First-principles data

At the rev-vdW-DF2//r2SCAN+rVV10 level, the etch step Cl2(g) → 2 Cl (each on 2 Ru) (Cl2 breaking its Cl-Cl bond) on uncovered Ru(10-10) surface (0.92 nm² supercell) (remark: not checked against measurements; its electronic state is in doubt; r2SCAN+rVV10's magnetism here may be an artefact) shows a reaction energy (from the separated reactants to the product) of -5.26 eV. At the HSE06 ΔSCF on r2SCAN geometries level, a F_i center in indium gallium zinc oxide [#10] (Ga and Zn ordered in rows, charge -1, atom: F with 1 Ga at 1.96 Å, 2 Zn at 2.02 Å and 6 O at 2.35 to 2.43 Å, part of the defect) (remark: such values missed their lab check, which had only other elements) shows a core-level F 1s binding-energy shift (relative to F on O's site at charge +1) of -2.40 eV. According to ωB97M-V/SMD//B3LYP-D4, Hf-N bond breaking by aqueous HCl etchant on surface-oxidized Hf nitride (surface cluster model Hf(OH)3-NH2) (pathway with the new ligand coordinating to the metal first, 3 additional explicit waters, preformed etchant complex at 1 mol/L) (remark: this method missed its lab check; includes the metal's uptake of water; the metal may hold too few waters) has a Gibbs energy of the reactant complex relative to the separated reactants (25 °C) of -172.9 kJ/mol, a Gibbs energy of the first transition state relative to the separated reactants (Hf-Cl forms, 25 °C) of -132.4 kJ/mol, a Gibbs energy of the intermediate relative to the separated reactants (with the bond whole and a new group other than water on the metal, 25 °C) of -169.8 kJ/mol, a Gibbs energy of the second transition state relative to the separated reactants (Hf-N breaks and H transfer, 25 °C) of -108.4 kJ/mol and a Gibbs energy of the product complex relative to the separated reactants (25 °C) of -167.8 kJ/mol. At the optB88-vdW//r2SCAN+rVV10 level, the reaction [C2H5O]* + HfI4 → I* + [C2H5O]HfI3 at a full inhibitor layer of ethanol (bound by EtOH + OH* → C2H5O* + H2O; 5.9 per nm²) on amorphous HfO2 with 6.7 OH per nm² (1.19 nm² cell) (remark: not checked against measurements; from a constrained structure, not a true saddle; one patch of a glass that a learned potential made; the products lie above the transition state) shows a transition-state energy (relative to the separated reactants) of -0.21 eV. According to r2SCAN+rVV10, the ligand transfer O* + SF4 → O-SF3* + F*, which hands F to a top Si atom (originally bonded to 4 O) on amorphous SiO2 with 1.4 free OH groups per square nanometre (1.45 nm² supercell) (remark: not checked against measurements; one patch of a glass that a learned potential made; the site is in a strained three-membered ring; the surface is metastable, as it has a lower form) has an activation barrier (from the adsorbed state) of 0.52 eV, a transition-state energy (relative to the separated reactants) of -0.02 eV and an overall barrier (largest rise from any state to a later one) of 0.52 eV. At the rev-vdW-DF2//r2SCAN+rVV10 level, Hf(MeCp)2Me(OMe) adsorbed on Si(100)-(2×1), with one H on each dimer atom (non-dissociative adsorption, θ = 0.42 nm⁻²) (remark: not checked against measurements) shows an adsorption energy (negative if bound) of -0.61 eV. At the CCSD(T)//PBE0-D3(BJ) level, the gas-phase reaction ZrH3 → ZrH2 + H (remark: not checked against measurements; a ground state's spin is unsure) shows a bond dissociation enthalpy at 298 K of 311.1 kJ/mol. According to PBEsol on r2SCAN+rVV10 geometries, a freestanding ZrO2 membrane with (101) faces and 4 cation layers, derived from the polar oIII polymorph (Pca2_1) (bulk P ∥ c, clean slab) (remark: not checked against measurements; includes the effect of the field from its faces' net charge) has an excess energy per surface area (mean of both faces, relative to the crystal) of 1.619 J/m² and an energy relative to the bulk monoclinic (P21/c) phase of 989.1 meV per cation. According to r2SCAN+rVV10, the reaction O-H* + MoCl5 → O-MoCl4* + HCl at a full inhibitor layer of ethanol (bound by EtOH + OH* → C2H5O* + H2O; 4.7 per nm²), less one molecule per cell, on OH-terminated amorphous Ta2O5 (4.7 OH nm⁻²) (surface cell area 1.27 nm²) (remark: a surface atom is drawn up, over an unknown barrier; one patch of a glass that a learned potential made; the slab has a lower form) has a reacting H-Cl distance at the transition state of 1.30 Å, a reacting Mo-O distance at the transition state of 1.75 Å, a reacting O-H distance at the transition state of 3.38 Å and a reacting Mo-Cl distance at the transition state of 2.99 Å. According to a mean-field microkinetic model on RPBE//rev-vdW-DF2 (worse than guessing on published processes), thermal ALD of Ni2Si on Ni-terminated δ-Ni2Si(100) (axes b < a < c) from Ni(tmeda)Cl2, then SiHCl3, then H2 (doses: 10 Pa for 2 s then 100 Pa for 10 s then 100 Pa for 10 s, with 5 s purges, tmeda: tetramethylethylenediamine) (remark: this model missed its lab check; growth from the precursor alone may be false; the model has no sink for the precursor's carbon, so any that stays limits growth; no sign that the precursor is stable; some by-products' volatility is assumed; the precursor may be bound too weakly, as this method favours another spin; a dose's limit may be the assumed depth at some temperatures; near this end, etching may be this functional's error) has a highest temperature of the ALD window (scanned from 50 to 400 °C) of 375 °C. According to PBEsol, N at the fcc Ir Σ7 (321)[-111] symmetric tilt GB (solute concentration at the boundary of 1 atom/0.83 nm²) (remark: only its sign in r2SCAN was checked against measurements) has a Rice-Wang change in the work of separation per solute atom (negative if embrittling) (solute at its most stable site on either fracture surface) of -2.17 eV. According to r2SCAN+rVV10, the reaction AlMe3 → AlMe2* + Me* (dissociative adsorption) on bare α-Al2O3(0001) (1.37 nm² cell) has a zero-point correction to the adsorption energy before reaction of 0.08 eV. At the r2SCAN ΔSCF on r2SCAN+rVV10 geometries level, a surface N atom (bonded to H and Si, and to Hf of the adsorbate; accepting an H bond from N; 0.1 Å above the adsorbate-free surface's top heavy atom) beside the adsorbed product of the step N-Hf(NH2)2(NEtMe)* + NH3 → N-Hf(NH2)3* + HNEtMe (earlier: Hf(NEtMe)4 binds at N-H and loses NEtMe as HNEtMe, then NH3 replaces the grafted group's NEtMe with NH2, releasing HNEtMe (twice)) on (0001) face of beta-Si3N4 bearing 6.0 NH2 and 6.0 NH species per square nanometre (at a coverage of 0.67/nm²) (remark: its lab check passed, but had no case like this; the product may have lower forms) shows a core-level N 1s binding energy (from the vacuum level of the adsorbate-free surface, calibrated to one measured line) of 400.29 eV, a core-level N 1s binding-energy shift (relative to the substrate's own line) of -0.13 eV, an initial-state part of the N 1s shift (relative to the substrate's own line) of -0.30 eV and a final-state (screening) part of the N 1s shift (relative to the substrate's own line) of 0.17 eV. At the scalar-relativistic Hartree-Fock level, the isolated neutral Sr–Bi diatomic system (collision: head-on, energy: CM frame, electronic state: lowest found) (remark: not checked against measurements) shows a distance of closest approach (at 1000 eV) of 0.740 Å and a distance of closest approach (at 3000 eV) of 0.534 Å. At the r2SCAN ΔSCF level, an In atom (neighbours O at 2.07, 2.11, 2.16 and 2.21 Å; H at 1.80 Å; nearest metal Ga at 3.03 Å; 1.6 Å from the defect) at an O vacancy holding two H (charge +2; as one H on metal and a hydroxyl; the missing O was bonded to 2 In, 1 Ga and 1 Zn; nearest metals In at 1.6 Å, Ga at 2.4 Å, In at 2.5 Å, Zn at 2.8 Å and In at 3.7 Å) in amorphous InGaZnO_x (In/Ga/Zn molar ratio 4/1/1) (remark: not checked against measurements; a learned potential made the glass; without the cell's charged background, about 0.2 eV higher per unit of positive charge) shows a core-level In 3d binding-energy shift (relative to its element's mean in the defect-free film) of 0.06 eV. At the collision theory for hard spheres 5 Å across level, the gas-phase reaction Al(CH3CH(CH3)O)(CH3)2 + Si(OOH)(OSiH3)3 → Al(OOSi(OSiH3)3)(CH3)2 + CH3CH(CH3)OH (second reactant: a molecular model of a hydroperoxide; surface modeled: silica) (remark: not checked against measurements; no saddle was found, and the real rate may be far lower) shows a log10 of an upper bound on the rate constant in cm³ molecule⁻¹ s⁻¹ (100 °C, high-pressure limit) of -9.6, a log10 of an upper bound on the rate constant in cm³ molecule⁻¹ s⁻¹ (200 °C, high-pressure limit) of -9.5, a log10 of an upper bound on the rate constant in cm³ molecule⁻¹ s⁻¹ (300 °C, high-pressure limit) of -9.5 and a log10 of an upper bound on the rate constant in cm³ molecule⁻¹ s⁻¹ (400 °C, high-pressure limit) of -9.5.